{"formula": "monoclinic Rb3TlCe2Se6", "sg": "C2/m", "xc": "r2SCAN+rVV10 shifted to the HSE06 gap", "refractive index at 589 nm normal to the ab plane": 2.76, "index of refraction along a at a wavelength of 589 nm": 3.33, "n (E ∥ b, λ = 589 nm)": 3.40}
{"formula": "tetragonal Pd3CuAl4", "sg": "P4/mmm", "xc": "DFT-r2SCAN", "unscreened plasma energy of the conduction electrons [eV]": 7.03, "minimum unscreened plasma energy over polarizations [eV]": 6.55, "lowest plasmon energy [eV]": 17.74, "−ε1/ε2 at 633 nm": 0.72, "total solar absorptance of an opaque surface [%]": 31, "T_vis of a 10 nm film [%]": 42}
{"formula": "monoclinic Ba2Bi3Sb2", "sg": "C2/m", "xc": "r2SCAN+rVV10", "product of resistivity and electron mean free path along the least favourable axis [×10⁻¹⁶ Ω m²]": 66.8}
{"formula": "RbFeSi3O8", "sg": "P-1", "xc": "r2SCAN+U", "average Bader volume per Rb atom [Å3]": 26.8, "average Bader volume per Fe atom [Å3]": 9.8, "average Bader volume per Si atom [Å3]": 2.8, "average Bader volume per O atom [Å3]": 18.5}
{"formula": "tetragonal Rh2NbIn", "sg": "I4/mmm", "xc": "DFT-r2SCAN", "4d-projected local density of states at the Fermi level per eV per rhodium atom": 0.46, "4d-projected local density of states at the Fermi level per eV per niobium atom": 0.87, "5s-projected local density of states at the Fermi level per eV per indium atom": 0.003, "5p-projected local density of states at the Fermi level per eV per indium atom": 0.15}
{"formula": "AgCuSe", "sg": "C2/m", "xc": "DFT-r2SCAN", "ωp [eV]": 0.96, "root-mean-square Fermi velocity [×10⁵ m/s]": 3.86, "resistivity–mean free path product (ρλ) [×10⁻¹⁶ Ω m²]": 226, "lowest plasma frequency ωp [eV]": 0.55, "ħω_p (max) [eV]": 1.27, "product of resistivity and electron mean free path along the most favourable axis [×10⁻¹⁶ Ω m²]": 138}
{"formula": "triclinic NiPt", "sg": "P-1", "xc": "DFT-r2SCAN", "incompressibility [GPa]": 220}
{"formula": "trigonal Ti4Ga2CO", "sg": "P-3m1", "xc": "DFT-r2SCAN", "ωp [eV]": 2.72, "root-mean-square Fermi velocity [×10⁵ m/s]": 3.14, "resistivity–mean free path product (ρλ) [×10⁻¹⁶ Ω m²]": 21.9, "lowest plasma frequency ωp [eV]": 1.43, "ħω_p (max) [eV]": 3.18, "product of resistivity and electron mean free path along the most favourable axis [×10⁻¹⁶ Ω m²]": 16.1}
{"formula": "triclinic C24H22CuN4O4", "sg": "P-1", "xc": "DFT-HSE06", "highest Cu on-site moment magnitude within atom-centered spheres [μB]": 0.74}
{"formula": "orthorhombic BaRhAs2", "sg": "Cmcm", "xc": "DFT-r2SCAN", "unscreened plasma energy of the conduction electrons [eV]": 3.61, "minimum unscreened plasma energy over polarizations [eV]": 2.76, "lowest plasmon energy [eV]": 12.53, "total solar absorptance of an opaque surface [%]": 48, "T_vis of a 10 nm film [%]": 32, "spectral extent of optical hyperbolicity [eV]": 0.00}
{"formula": "La2Ni2Ag", "sg": "Cmmm", "xc": "DFT-r2SCAN", "second-order elastic constant C44 [GPa]": 17.3, "second-order elastic constant C55 [GPa]": 16.8, "second-order elastic constant C66 [GPa]": 16.4}
{"formula": "Fr2KCu2Cl6", "sg": "C2/m", "xc": "r2SCAN+rVV10", "potassium 3p occupation number per atom": 6.0, "centre of gravity of the occupied K 3p states with respect to the Fermi energy [eV]": -12.67, "copper 3d occupation number per atom": 9.5, "centre of gravity of the occupied Cu 3d states with respect to the Fermi energy [eV]": -1.85, "chlorine 3p occupation number per atom": 5.7, "centre of gravity of the occupied Cl 3p states with respect to the Fermi energy [eV]": -2.85}
{"formula": "orthorhombic Zr2IrSi2", "sg": "Immm", "xc": "DFT-r2SCAN", "zirconium 4d occupation number per atom": 3.2, "centre of gravity of the occupied Zr 4d states with respect to the Fermi energy [eV]": -2.32, "iridium 5d occupation number per atom": 8.0, "centre of gravity of the occupied Ir 5d states with respect to the Fermi energy [eV]": -3.63, "silicon 3p occupation number per atom": 2.9, "centre of gravity of the occupied Si 3p states with respect to the Fermi energy [eV]": -4.02}
{"formula": "orthorhombic Mg2Pt3In", "sg": "Cmmm", "xc": "DFT-r2SCAN", "unscreened plasma energy of the conduction electrons [eV]": 6.56, "minimum unscreened plasma energy over polarizations [eV]": 5.12, "lowest plasmon energy [eV]": 15.20, "−ε1/ε2 at 633 nm": 0.38, "total solar absorptance of an opaque surface [%]": 33, "T_vis of a 10 nm film [%]": 31}
{"formula": "orthorhombic WFe14Si", "sg": "Cmmm", "xc": "DFT-r2SCAN", "Fermi-level density of states [per eV per atom]": 0.58}
{"formula": "CaMg2Cu", "sg": "P4/nmm", "xc": "DFT-r2SCAN", "3d-projected local density of states at the Fermi level per eV per calcium atom": 0.62, "3d-projected local density of states at the Fermi level per eV per copper atom": 0.057}